First-principles data

With SCAN, we obtain for neutral Sn_Mg (next to 1 Ga, 10 Mg and 1 Sn) in hexagonal Mg14GaSn (space group P-6m2) (supercell size: 32 atoms) a DOS within ~0.4 eV of EF of 0.396 states/eV per atom.
With HSE06, we obtain for tetragonal Mg3WRh4 (100) (space group I4/mmm) (film 8.7 angstroms in thickness) a computed E_gap of 0.00 eV.
With HISS, we obtain for monoclinic Ni2Cu3Al2In3 (space group Cm) (remark: doubtful: it includes the strain energy of another functional's geometry) a formation energy referenced to the Cm phases of Ni2Cu3Al5 and Ni2Cu3In5 of 23.81 meV/atom.
Calculations on orthorhombic Zr3Pd4SbPAs2 (space group Fmm2) with HSE12 yield a computed E_gap of 0.65 eV.
With EAM (force field), we obtain for hexagonal ZrNiCuAl (space group P-6m2) an incompressibility of 106 GPa.
With r²SCAN, we obtain for rhombohedral In5P4As (space group R-3m) an a-axis length of 3.903 angstrom, a c lattice constant of 48.16 angstrom, a D_calc of 6.060 g/cc, an average nearest-neighbor distance of 2.744 angstrom and a closest atom–atom distance of 2.722 angstrom.
Calculations on neutral Ca_i in tetragonal CaRuO4 (space group I41/amd) (supercell size: 48 atoms) with r²SCAN yield a net spin magnetic moment per cell of 0.000 Bohr magnetons and a max. atomic spin moment ms of 0.884 Bohr magnetons.
With r²SCAN, we obtain for P_C (site 2 of 2) in rhombohedral Ti5C4N (space group R-3m) (sublattice concentration 1/16) a DOS within ~0.4 eV of EF of 0.245 states/eV per atom.